First-principles data

| formula | space group | theory | remark | result |
|---|---|---|---|---|
| tetragonal RuScYSi2 | I-4m2, tetragonal | r2SCAN | - | interband ε2 (0.5 eV) 24; interband ε2 (0.75 eV) 19; interband ε2 (1 eV) 14; interband ε2 (1.25 eV) 20; interband ε2 (1.5 eV) 21; interband ε2 (2 eV) 22 |
| triclinic TaMnMg2O6 | P1, triclinic | r2SCAN+U | - | bulk modulus 172 GPa |
| La2ScNiRh2Sn3 | Amm2 | r2SCAN | - | resistivity times mean free path along worst axis 28.9 ×10⁻¹⁶ Ω m² |
| CaLaPt2 | Amm2 | r2SCAN | - | theoretical band gap with spin-orbit coupling 0.00 eV |
| IrIn2Ga | I41/amd | r2SCAN + spin-orbit coupling | - | valence spin splitting 0.00 meV; valence spin splitting coefficient α 0.00 eV Å; conduction spin splitting 0.00 meV; conduction spin splitting coefficient α 0.00 eV Å |
| RuZn | P4/nmm | r2SCAN | - | plasma frequency 3.39 eV; rms Fermi velocity 3.99 ×10⁵ m/s; resistivity times mean free path 21.9 ×10⁻¹⁶ Ω m²; lowest plasma frequency 3.25 eV; highest plasma frequency 3.45 eV; resistivity times mean free path along best axis 21.3 ×10⁻¹⁶ Ω m² |
| hexagonal Ga2Cu2ZrY | P-6m2, hexagonal | r2SCAN | metallic, and in good metals electrons carry most of the heat | bulk over shear modulus 1.59; longitudinal sound speed 5.26 km/s; transverse sound speed 3.07 km/s; mean sound speed 3.41 km/s; Debye temperature 388 K; minimum lattice thermal conductivity 0.93 W/(m K) |
| Au2TiIn | Fm-3m | r2SCAN | - | interband ε2 (0.5 eV) 32; interband ε2 (0.75 eV) 30; interband ε2 (1 eV) 27; interband ε2 (1.25 eV) 24; interband ε2 (1.5 eV) 20; interband ε2 (2 eV) 22 |
| tetragonal Ga4InZn3La2 | P-4m2, tetragonal | r2SCAN | - | nearest neighbours (Zn–Ga) 2.44 Å; nearest neighbours (In–Ga) 2.70 Å; nearest neighbours (La–Ga) 3.30 Å |
| cubic AlMoFe2 | Fm-3m, cubic | r2SCAN | metallic, and in good metals electrons carry most of the heat | bulk over shear modulus 1.69; longitudinal sound speed 6.13 km/s; transverse sound speed 3.53 km/s; mean sound speed 3.92 km/s; Debye temperature 496 K; minimum lattice thermal conductivity 1.3 W/(m K) |
| trigonal ZnYLiP2 | P3m1, trigonal | r2SCAN | - | distance to the next valence band 0.00 eV |
| monoclinic Zn11AuMg | C2/m, monoclinic | r2SCAN | - | colour CIELAB (L*) 91; colour CIELAB (a*) 0.00; colour CIELAB (b*) -1; colour CIELAB (C*) 1 |